Simulation summary

the gas-phase dissociative electron attachment e⁻ + BCl2(OPh) → BCl2⁻ + OPh was studied in PBE0-D3(BJ)//ωB97X-D3(BJ) (remark: not checked against measurements), where its thermochemical onset at 0 K equals 3.57 eV.
Within PBEsol on r²SCAN geometries, interstitially incorporated Ru in amorphous ZrO₂ (defect charge 0, energetically preferred site of each cell, arithmetic mean over cells) (remark: not checked against measurements; a learned potential made the glass) is found to have a formation energy with μ_Ru = E(bulk Ru) of 2.92 eV and a solution energy relative to a free Ru atom of -4.85 eV.